1. gallium mononitride, Fe atom occupying a Ga lattice site adjacent to H in an interstitial position, charge +1, spin 5/2, about C3v symmetry, nucleus: Ga with 4 N at 1.93 to 2.08 Å, 4.29 Å from the atom with the most spin: PBEsol on HSE06 geometries (remark: the isotropic part lacks core polarization) ⁶⁹Ga isotropic hyperfine coupling 17.4 MHz, Ga-69 dipolar hyperfine constant A_dip (A∥ = A_iso + 2A_dip) 2.56 MHz